Calculated properties

Compound & Symmetry & System & Functional & Cost of the cheapest exchange of two atoms by a learned potential [eV] & Height of the lowest other order in a small cell by a learned potential [meV per atom] \\
\hline
TiFeSb & F$\bar{4}$3m & pair: Fe Ti & a learned potential & 2.74 & 281 \\